{"compound": "Rb2MnO3", "space_group": "Cmcm", "method": "r2SCAN+U", "one-dimensional rms displacement of Rb atoms at 0 K [Å]": 0.050, "one-dimensional rms displacement of Mn atoms at 0 K [Å]": 0.039, "one-dimensional rms displacement of O atoms at 0 K [Å]": 0.066}